Sc8C3O (R-3m), neutral O vacancy, 48-atom cell, from the pure elements / hybrid DFT (HSE06) (remark: doubtful: it includes the strain energy of another functional's geometry) / formation energy 6.6 eV